According to RPBE, the (001) surface of Y4Ir3 (I4/mmm) (slab: large) has a RPBE E_ad(CO) of -1.89 eV.
At the RPBE level, Ni2GeSi3(0001) (R-3m) shows a RPBE E_ad(CO) of -0.07 eV.